DFT results

formula	space group	system	functional	result
Al2TcHf3	No. 164	-	r²SCAN	net moment 0.00 μB/atom
AuAg4Sr	No. 187	-	r2SCAN, from the Fermi surface	mean plasma frequency 6.24 eV
VMgSiO4	No. 91	-	r2SCAN+U	largest atomic moment 2.15 μB; magnetisation 0.00 T; lead of parallel spins over the best other order -221 meV per magnetic atom
Be15ZnO16	No. 156	-	r²SCAN	density 3.33 g/cm³; energy above competing phases 39 meV/atom; cohesive energy 6.10 eV/atom
Hf5CoPrBa5O18	No. 146	-	the Bethe-Salpeter equation (on r2SCAN's bands)	binding energy of the lowest singlet exciton by the Bethe-Salpeter equation 2.414 eV; separation of the lowest singlet from the first that isn't dark 1870 meV; height of the lowest singlet exciton above the lowest triplet 676.7 meV
BaTh2O5	P21/c	no spin	HSE	calculated band gap 5.02 eV
OsPr3	No. 62	-	r2SCAN, from the Fermi surface	mean plasma frequency 1.94 eV
PdNiCa2O6	No. 12	-	r²SCAN	density 5.36 g/cm³; energy above competing phases 57 meV/atom; cohesive energy 4.75 eV/atom
YSbSe3	No. 36	-	r²SCAN	net moment 0.00 μB/atom
W2GaZn2Pb2AgO12	No. 6	-	r2SCAN+U	volume 15.0 Å³/atom
CoTi4I3	Amm2	-	r²SCAN	resistivity times mean free path 83.8 10⁻¹⁶ Ω m²; resistivity times mean free path, along the best axis 50.1 10⁻¹⁶ Ω m²; spin polarisation of the current, negative for the minority spin 52 %
AlGa3Ni3	No. 160	-	r²SCAN	density 7.51 g/cm³; energy above competing phases 50 meV/atom; cohesive energy 4.17 eV/atom; states at Fermi level 0.44 per eV per atom